First-principles data

Crystal; Symmetry; Theory; Formation energy per atom [eV per atom]
Rh7In; Fm-3m; PET-OMat-S (machine-learned potential); -0.07